Task: estimate the r2SCAN+rVV10 result for the (011) surface of non-polar orthorhombic (Pbcn) HfO2 (with water at a chemical potential of -1.0 eV from a free molecule's energy at 0 K, lowest termination found) (remark: not checked against measurements).
Answer: surface energy 2.07 J/m² and water coverage 0 H2O per nm²